SnB2O3F2 [P31m]; DFT-r2SCAN; electron effective mass 1.11 m_e
CaAlBiO [P6<sub>3</sub>mc, No. 186]; PET-MAD-S 1.6+D3(BJ) (machine-learned potential); elastic constant C44 30.64 GPa; Poisson's ratio (Hill average) 0.253; longitudinal speed of sound in a polycrystal 4.275 km/s; transverse speed of sound in a polycrystal 2.459 km/s; elastic Debye temperature 290.3 K